Calculated properties

gaseous InBr3(NHMe2)⁺, doublet, in loosely held pieces, cation of: tribromo(dimethylamine)indium
functional: ωB97X-D3(BJ)
shortest In-Br distance: 2.380 Å
In-N distance: 4.184 Å

product complex of the gas-phase reaction Hf(CH3O)(MeCp)2(CH3) + Si(NH2)4 → Hf(MeCp)2(CH3)(NH2) + Si(NH2)3(OCH3), singlet; second reactant: a molecular model of an amino group; surface modeled: silicon nitride
functional: ωB97M-V//ωB97X-D3(BJ)
remark: not checked against measurements
enthalpy at 298 K relative to the separated reactants: -18.0 kJ/mol

SiBr2N(CH3)2 on Si-terminated TiSi(210) (b < c < a setting)
functional: rev-vdW-DF2
remark: this method missed its lab check; some starts fell apart, so it may be short-lived
formation energy (against CH4(g), NH3(g), SiH4(g), HBr(g) and H2(g)): -2.09 eV

amorphous SiO2 with a surface F density of 4.1 nm⁻², reaction HfCl4 → HfCl3* + Cl* (opening one of the surface's Si-O bonds), 1.45 nm² cell, gas at 10 Pa
functional: transition-state theory on r2SCAN+rVV10
remark: this method missed its lab check on sticking probabilities; one patch of a glass that a learned potential made; the product can fall back, so it assumes a further step that takes 1 s; the slab has a lower form; with estimated vibrations
log10 of the net rate per site in s⁻¹, ignoring competing reactions (150 °C): -8.2
log10 of the net rate per site in s⁻¹, ignoring competing reactions (250 °C): -8.8
log10 of the net rate per site in s⁻¹, ignoring competing reactions (350 °C): -9.5
log10 of the net rate per site in s⁻¹, ignoring competing reactions (450 °C): -10.0

Ag-segregated Cu(111)/wz-AlN(000-1) coincidence interface, N-terminated, substituting for Cu 3.0 Å from the interface plane, one solute atom per 0.72 nm², matched at 13:9 surface cells, rotated by 13.9°, AlN strained by -2.2% and -2.2%
functional: r²SCAN
remark: not checked against measurements; an idealized interface, with no sites tried inside the AlN
segregation energy from a substitutional site in bulk Cu (negative if bound): -0.18 eV

one extra H2O molecule (intact or dissociated into two OH groups) in a-InGaZnO4 (cooling rate 3 K/ps), mean over sites beside voids, Fermi level at the conduction band minimum, against water vapour
functional: HISS
remark: a learned potential made the glass; not checked against measurements, and a related check on crystals missed; without dispersion
formation energy (charge 0, as two hydroxyls): -1.08 eV
formation energy (charge 0, as a whole molecule): -0.36 eV

alpha-Al2O3 (space group R-3c, No. 167), N–H complex (N_O–H_i), in its lowest form at each charge
functional: HSEsol
remark: the pair may not be bound; not checked against measurements
lowest principal value of the elastic dipole (positive if it expands the crystal) (charge -2, Fermi level at the valence band top): -6.7 eV
middle principal value of the elastic dipole (positive if it expands the crystal) (charge -2, Fermi level at the valence band top): 24.8 eV
highest principal value of the elastic dipole (positive if it expands the crystal) (charge -2, Fermi level at the valence band top): 28.4 eV

antipolar orthorhombic (Pbca) HfO2 with Sm on 12.5% of the cation sites and compensating vacancies on 3.12% of the O sites, stress-free, one quasi-random Hf28Sm4O62 cell
functional: r2SCAN+rVV10
effective coordination number of Sm: 7.0
mean bond length of Sm: 2.350 Å
effective coordination number of Hf: 6.5
mean bond length of Hf: 2.124 Å
effective coordination number of O: 3.3
mean bond length of O: 2.138 Å

bare TiN(100), MoO2Cl2 adsorbed on a full inhibitor layer of acetylacetone (enol) (bound by Hacac → C5H7O2* + ½ H2; 3.4 per nm²), 1.78 nm² cell
functional: r2SCAN+rVV10
remark: the adsorbed precursor is ionized, so this holds only at about one per cell
shortest distance from the molecule's O to an inhibitor's H: 2.27 Å
height of the precursor's Mo above the undisturbed layer's top heavy atom: 2.8 Å
net Bader charge of the adsorbed molecule: -0.67 e

Si, substitutional Ag impurity, charge -1, spin 1, about C3v symmetry, nucleus: Si with 4 Si at 2.32 to 2.36 Å, 3.82 Å from the atom with the most spin, mean of 3 alike
functional: r2SCAN on HSE06 geometries
remark: the ground state is unsure; the isotropic part lacks core polarization
isotropic ²⁹Si hyperfine coupling a: -7.22 MHz
axial ²⁹Si hyperfine coupling b (A∥ = a + 2b): -1.25 MHz

transition state of the gas-phase protolysis RhCp(CO)2 + HI → RhI(CO)2 + CpH, singlet path
functional: ωB97X-D3(BJ)
Rh-C distance (breaking bond): 2.25 Å
Rh-C Mayer bond order (breaking bond): 1.66
H-I distance (breaking bond): 2.03 Å
H-I Mayer bond order (breaking bond): 0.48
Rh-I distance (forming bond): 3.61 Å
Rh-I Mayer bond order (forming bond): 0.13

Ir (space group Fm-3m, No. 225), interstitial-substitutional C-O pair, with O replacing Ir and displaced from the ideal lattice site,, 108-site supercell
functional: PBEsol on rescaled r2SCAN geometries
remark: not checked against measurements; may include binding to the vacancy beside O; the interaction reaches far, so further shells and periodic images may matter
binding energy (of the most stable configuration found, positive if they attract): 1.383 eV

C14 Laves phase Na2Ba, r2SCAN structure
functional: r2SCAN + Boltzmann transport with a constant mean free path
remark: this method missed its lab check; a lower, magnetic state may exist; the bands' parts of the mean Hall coefficient nearly cancel, so unequal scattering could change even its sign
ordinary weak-field Hall coefficient at 295 K (negative if electron-like) (field along a): -12.6 ×10⁻¹⁰ m³/C
ordinary weak-field Hall coefficient at 295 K (negative if electron-like) (field along c): -9.91 ×10⁻¹⁰ m³/C
ordinary weak-field Hall coefficient at 295 K (negative if electron-like) (averaged over directions): -11.7 ×10⁻¹⁰ m³/C

amorphous HfO2 with 6.7 OH per nm², reaction RuCpEt(CO)2 → Ru(C5H5)(CO)2* + Et* (RuCpEt(CO)2 = dicarbonyl(cyclopentadienyl)(ethyl)ruthenium), 1.19 nm² cell
functional: r2SCAN+rVV10
remark: a structure isn't fully relaxed; one patch of a glass that a learned potential made; the saddle may be that of another motion
Bader charge of the reacting Hf atom at the transition state: 2.67 e
Bader charge of the reacting O atom at the transition state: -1.28 e
Bader charge of the reacting Ru atom at the transition state: 0.89 e
Bader charge of the reacting C atom at the transition state: -0.31 e

shorted SrRuO3(001)/PbTiO3(001)/SrRuO3(001) MFM stack (tetragonal P4mm ferroelectric, SrO electrode termination), 17 cation planes thick, ending in TiO2, cubic perovskite SrRuO3 strained to fit the film, abrupt single-domain model, with Hf in place of all the outermost cations at its top interface, at the bottom electrode
functional: PBEsol on r2SCAN+rVV10 geometries
remark: the same calculation in r2SCAN+rVV10 missed its lab check; sensitive to spin; a band edge is near the Fermi level in r2SCAN+rVV10, so carriers may spill into the film; carriers spilled into the film in r2SCAN+rVV10, so barriers and fields reflect a pinned band edge, not the interface; includes any change in the interface's bonding
change in the electron barrier on polarization switching (pointing away from the electrode minus toward it): 1.64 eV

perovskite BaSnO3, (001) film at +2% biaxial strain, space group P4/mmm, pseudocubic axes a ≤ b, single domain at 0 K and fixed strain
functional: r2SCAN+rVV10 with PBEsol's Born charges and ε∞
remark: not checked against measurements
permittivity between fields of ±1 MV/cm (normal to the film): 17.4
polarization induced by 1 MV/cm (normal to the film): 1.45 μC/cm²
energy density stored at 1 MV/cm (normal to the film): 0.73 J/cm³

β-Si3N4, Os-for-Si substitution, charge 0, atom: Si with 4 N at 1.69 to 1.75 Å, 3.0 Å from the defect
functional: PBEsol ΔSCF on r2SCAN geometries
remark: such values missed their lab check; the frozen core may make Si's shifts 10 to 20% too large
core-level Si 2p binding-energy shift (relative to the perfect crystal): -0.36 eV

the gas-phase dissociative ionization e⁻ + NbO2F → NbOF + O⁺ + 2 e⁻
functional: B2GP-PLYP-D3(BJ)//ωB97X-D3(BJ)
remark: not checked against measurements
thermochemical threshold energy at 0 K: 20.60 eV

Rh (space group Fm-3m), randomly placed interstitial O atoms, 2.9 per 100 lattice sites
functional: GGA-PBEsol
density of states at the Fermi level: 1.3 states/(eV atom)

aqueous complexation reaction [Fe(H2O)6]³⁺ + C4H4O4²⁻ = [Fe(C4H5O4)(OH)(H2O)4]⁺ + H2O, ligand, in any protonation state: succinate
functional: PBE0-D3(BJ)/SMD//B3LYP-D4 with 12 explicit outer waters
remark: the same calculation in ωB97M-V/SMD missed its lab check; the method's mean absolute error on like measurements is 2.2 log units
log10 of the binding constant at 25 °C: 6.5

GeAsSe (space group Pnna, No. 52), S-for-Se substitution, with the pure elements as reservoirs
functional: rev-vdW-DF2 with HSE06 band edges
remark: not checked against measurements
formation energy with Fermi level in mid gap: -0.16 eV
most stable charge with Fermi level in mid gap: 0.00 e

amorphous Ga2O3, O atom (bonded to 3 Ga; 3.08 Å from the defect) at interstitial H (charge -1; as a hydroxyl; nearest metals Ga at 2.4 Å, Ga at 2.4 Å, Ga at 2.5 Å, Ga at 2.8 Å and Ga at 3.2 Å)
functional: HSE06 on r2SCAN geometries
remark: such values missed their lab check; a learned potential made the glass; metals trap two of the electrons, and in HSE06 such forms are almost never as stable as charge +1; includes a lasting rearrangement of the glass
quadrupole coupling C_Q of ¹⁷O: 5.20 MHz

Ti2Rh (space group I4/mmm, No. 139)
functional: r2SCAN + Boltzmann transport
remark: this method missed its lab check
electron mean free path at 295 K, as ρλ over the phonon-limited resistivity (along a): 16.0 nm
electron mean free path at 295 K, as ρλ over the phonon-limited resistivity (along c): 14.0 nm
current-weighted electron mean free path at 295 K (along a): 16.4 nm
current-weighted electron mean free path at 295 K (along c): 15.4 nm

one manganese atom on an unsupported, defect-free monolayer of 1T-HfSe2, where it lands, in a periodic sheet of 48 atoms
functional: r2SCAN+rVV10
highest filled level relative to the vacuum (on the atom's side): -4.93 eV
lowest empty level relative to the vacuum (on the atom's side): -4.73 eV